Calculated properties

formula, symmetry, system, functional, result
GaTcO4, I41md, (310) surface, DFT-r2SCAN, surface formation energy 1.11 J m⁻²
TaMnFe3Ge, P6_3mc, (11-20) slab, r2SCAN+rVV10, WF 4.11 eV